DFT results

[GFN1-xTB (tight binding)] niobium selenide Nb2Se5 [I4/mmm], pressurized to 1 GPa (remark: doubtful: it relaxed to a cell whose proportions differ from the given one's by over 8%): volume per atom = 37 Å³ per atom
[GGA-PBE] ordered WS1.5Se0.5, ultrathin sheet (remark: doubtful): ionization potential (IP) = 5.3 eV
[PET-OMAD-S (machine-learned potential)] Ti10Ge5Si [Amm2], +2% biaxial strain in the (100) plane: volume per atom = 16 Å³ per atom
[SevenNet-l3i5+D3(BJ) (machine-learned potential)] lithium bismuth oxide LiBiO2 [R-3m] (remark: without LO-TO splitting): highest-frequency Γ mode without LO–TO splitting = 457 cm-1
[PW91] ordered MoSi0.5Ge1.5 [Pm], pressurized to 5 GPa: density of electronic states g(E) within roughly 0.4 eV on either side of the Fermi level = 0.139 states/eV per atom
[SevenNet-l3i5 (machine-learned potential)] potassium lithium aluminum phosphide K8LiAlP4 [C2/m], (010) in-plane biaxial strain of +0.5%: elastic strain energy = 0.147 meV/atom, average in-plane stress (tensile positive) = 0.126 GPa
[GGA-PBEsol] LiMnAu2 intermetallic [Fm-3m], pressurized to 2 GPa: volume per atom = 15 Å³ per atom
[GGA-PBE] sulvanite-type Cu3TaTe4: Hill-averaged Poisson ratio = 0.222, isotropic aggregate VP = 2.875 km/s, S-wave velocity of the polycrystalline material = 1.718 km/s, elastic Debye temperature θD = 188.4 K
[DFT-LDA] NbMo3C2N2 [Pm], (010) in-plane biaxial strain of -0.8%: density of electronic states g(E) within roughly 0.2 eV on either side of the Fermi level = 0.248 states/eV per atom, elastic strain energy = 3.504 meV/atom, average in-plane stress (tensile positive) = -6.735 GPa
[DFT-LDA] AgSb2Au [Cmmm], pressurized to 4.5 GPa: unit-cell parameter a = 3.053 Å, lattice parameter b = 5.471 Å, c = 9.816 Å, ρ = 11.11 g/cm3, average nearest-neighbour interatomic distance = 2.887 Å, distance from antimony to the closest atom in its first coordination shell = 2.883 Å
[PBE+U] GdCo3Ga9 intermetallic [R32]: E_f = -0.4 eV per atom
[GGA-PBEsol] cadmium lanthanum tantalum nitride Cd2LaTaN4 [I-4m2]: ρ = 8.938 g/cm3, average nearest-neighbour interatomic distance = 2.204 Å, unit-cell parameter a = 4.525 Å, c = 10.90 Å, average Cd-site bond length (first coordination sphere) = 2.410 Å
[SevenNet-l3i5 (machine-learned potential)] ordered W0.5Mo0.5N [Pmc21] (remark: without LO-TO splitting): highest-frequency Γ mode without LO–TO splitting = 545 cm-1
[PBEsol+D3(BJ)] trigonal Se [P3221], -1% uniaxial strain along [0001]: direction-averaged hole mass mh (harmonic mean) = 0.216 mₑ [experimental value: unstrained Se (trigonal, P3121): hole mass 1.4 m_e (density-of-states)]
[PBE+D3(BJ)] CuGaSSe [P3m1]: E_f = -0.2 eV per atom
[r²SCAN] NaLiSO4 [P63] (remark: doubtful: it includes the strain energy of another functional's geometry): E_f = -2.0 eV per atom
[PET-OMat-S (machine-learned potential)] Mn3Fe5 [Cmm2], at 12 GPa: volume per atom = 10 Å³ per atom
[MACE-MPA-0 (machine-learned potential)] Pt3In5Al intermetallic [P3m1], -0.5% [0001] uniaxial strain: elastic strain energy = 0.137 meV/atom, longitudinal stress in uniaxial tension (+) or compression (−) = -0.402 GPa
[HSE06@PBE] rock-salt RbCl [Fm-3m]: theoretical band gap Eg = 6.2 eV [experimental value: band gap 8.29 eV]
[GGA-PBEsol] ordered In0.625Sc0.375N [P-42m] (remark: doubtful): direction-averaged hole mass mh (harmonic mean) = 1.243 mₑ
[GGA-PBE] L10 TiGa [P4/mmm]: resistivity–mean free path product in the basal plane = 8.624 10⁻¹⁶ Ω m², bulk resistivity × MFP, c direction = 12.63 10⁻¹⁶ Ω m²
[PET-MAD-S 1.6 (machine-learned potential)] tantalum niobium nitride Ta5NbN6 [Cm], pressurized to 10 GPa: volume per atom = 11 Å³ per atom
[DFT-LDA] CdHgSSe [P3m1], (0001) in-plane biaxial strain of +1%: volume per atom = 26 Å³ per atom
[PET-MAD-S 1.6 (machine-learned potential)] yttrium scandium aluminum nitride YScAlN3 [P3m1], (10-10) in-plane biaxial strain of -1.6%: volume per atom = 11 Å³ per atom
[GGA-PBEsol] barium lead zirconium oxide BaPbZr2O6 [Pmm2], -0.5% [001] uniaxial strain: theoretical direct band gap = 3.386 eV
[GGA-PBE] CoAg3Cu2 intermetallic [P4mm]: net spin moment = 0.3 μB per atom
[r²SCAN] strontium zirconium ruthenium oxide Sr2ZrRuO6 [I4/m]: volume per atom = 13 Å³ per atom
[SCAN] barium manganese nickel oxide Ba2MnNiO6 [P4/mmm], +1% [110] uniaxial strain: density of electronic states g(E) within roughly 0.2 eV on either side of the Fermi level = 0.695 states/eV per atom, spin polarization near the Fermi level = -65.86 %, largest atomic spin magnetic moment = 2.614 μB
[MACE-MPA-0 (machine-learned potential)] BN [P-6m2] (remark: doubtful: it includes the strain energy of another functional's geometry): E_f = -1.3 eV per atom [experimental value: BN (hexagonal, P63/mmc): formation enthalpy -60.2 kcal/mol, or -1.31 eV/atom (298 K, fluorine combustion calorimetry)]
[GGA-PBEsol] tetragonal CsO2, (001) in-plane biaxial strain of -2.4%: minimum optical phonon frequency ω_min at the Γ point (imaginary modes negative) = 154.6 cm-1
[PET-OMat-S (machine-learned potential)] thorium silicide ThSi2 [Fm-3m]: E_f = 0.2 eV per atom [experimental value: ThSi2 (phase not stated): formation enthalpy -170.8 kJ/mol (298 K)]
[SevenNet-l3i5 (machine-learned potential)] La2BiO2 [I4/mmm]: volume per atom = 24 Å³ per atom